ScF₃(100) at its fivefold site, ligand transfer F* + AlCl(CH3)2 → CH3* + AlFCl(CH3), which hands CH3 to a top Sc atom (originally bonded to 5 F; already with 1 CH3 in place of as many F), 1.62 nm² cell | RPBE//r2SCAN+rVV10 (remark: r2SCAN+rVV10 missed its lab check on barriers; a higher saddle may lie on the way; a lower path may exist; other bonds change too) | activation barrier (from the adsorbed state): 1.89 eV | transition-state energy (relative to the separated reactants): 1.00 eV | reverse barrier (from the adsorbed products): 0.28 eV